HISS gives O vacancy close to the Si(111)/SiO2 interface (site in the amorphous SiO2 film, 2.4 Å off interface 1, CN = 2 (Si)) (remark: one site in one model; a metastable level in HSE06; the carrier is trapped on other atoms nearby; its rebonding leaves an atom further out short of a bond; the same calculation in HSE06 missed its lab check) an ε(+2/+1) − E_VBM, Si of 0.08 eV. HSE06 hybrid DFT gives an interfacial O-vacancy–NH complex at the HfO2/Si(001) heterojunction (0.3 Å from the upper (001) face of Si, interface 1, into amorphous HfO2) (remark: one site in one model; one charge is only metastable; the passivant doesn't stay bonded at the defect; this method missed its lab check) an ε(0/-2) − E_VBM, Si of 1.55 eV. HSE06 hybrid DFT gives O_i near the interfaces of HfO2 with a SiO2 interlayer on Si(110) (1.6 Å into the amorphous HfO2 from interface 3, the second interface of SiO2 with HfO2, bonded to 2 Hf + 1 O at charge 0, bonded to 3 Hf at charge -2) (remark: one site in one model; one charge is only metastable; the defect moves or rebonds away from this site; its depth differs with its charge; this method missed its lab check) an ε(-1/-2) − E_VBM, Si of -1.07 eV, an E_c − E(-1/-2), Si of 2.19 eV, a defect level (-1/-2) above E_V of a-HfO2 of 1.57 eV, a (-1/-2) charge transition level below the CBM of amorphous HfO2 of 3.99 eV, a defect level (-1/-2) above E_V of a-SiO2 of 2.17 eV and a (-1/-2) charge transition level below the CBM of amorphous SiO2 of 5.30 eV.